Calculated properties

Crystal, Symmetry, Functional, Remark, Formation energy from the elements [eV/atom], measured
Li2SiF6 (lithium silicofluoride), P-31m, r²SCAN+D3(BJ), doubtful: it includes the strain energy of another functional's geometry, -3.4, Li2SiF6 (P321): formation enthalpy -2880 kJ/mol (298.15 K)
Cs2ThBr2I4, C2/m, PET-MAD-S 1.6 (machine-learned potential), -, -2.0, -
Ti2ZrVGe2, P-4m2, vdW-DF3-opt2, -, -0.5, -
SrPtAs, P63/mmc, DFT-PBEsol, -, -1.0, -